First-principles data

r2SCAN+rVV10 gives V_O near the SiO₂/Al₀.₂₅Ga₀.₇₅N interface on the polar faces of Al₀.₂₅Ga₀.₇₅N (1.1 Å into the amorphous SiO2 from interface 2, the N face, (000-1), of Al0.25Ga0.75N against SiO2, total charge 0, reaction: Si-Si + H2O → Si-OH + H-Si) (remark: one path at one site in one model; the bonds that change differ from those named; an end point may not be fully relaxed; the path dips below its end; the reactants have a lower arrangement; not checked against measurements) a reaction energy of 0.11 eV.